First-principles data

We ran r2SCAN+rVV10 with HSE06 band edges on S incorporated on the Se sublattice (S(Se)) in ZrSe3 (#11) (at (0.74, 0.25, 0.45), Wyckoff 2e, for the growth condition that minimizes the defect's E_f) and found that its ΔEf(q = 0) with the Fermi energy at the VBM is 0.05 eV.